First-principles data

- HfZr₂O₆ (P3̄m1), at 2 GPa: SevenNet-l3i5 (machine-learned potential) cell volume per atom 11 Å^3/atom